Simulation summary

Task: estimate the PET-OMat-S (machine-learned potential) result for In2N (P6_3mc).
Answer: volume 18.2 Å³ per atom

Task: estimate the PBEsol result for WCrZn2N4 (P3m1) (2 + 2 superlattice).
Answer: volume 9.9 Å³ per atom